Computed values

Crystal & Case & Theory & Remark & Core-level Mn 2p3/2 binding-energy shift (relative to Mn bonded to 8 C in gaseous Mn(MeCp)(CO)3) [eV] & Final-state (screening) part of the Mn 2p3/2 shift (relative to Mn bonded to 8 C in gaseous Mn(MeCp)(CO)3) [eV] \\
\hline
SiO$_{2}$(101) (α-cristobalite, single SiOH: 4.9 nm⁻²) & Mn atom (in CHMnO2; bonded to O, and to 3 O of the surface) of the adsorbed product of the step O-Mn(EtCp)* + HCOOH → O-Mn(O2CH)* + EtCpH (earlier: Mn(EtCp)2 binds at O-H and loses EtCp as EtCpH), surface coverage 0.61 nm⁻² & r²SCAN ΔSCF on r²SCAN+rVV10 geometries & not checked against measurements; the product may have lower forms; less sure, as electrons probably drifted into a level that the hole pulls down; about the mean of a spin-split line; less sure for a transition metal in a compound & 1.27 & 1.88 \\